Simulation summary

At the HSE06 hybrid DFT level, OsNbAs (F-43m) shows a theoretical band-gap energy of 1.0 eV.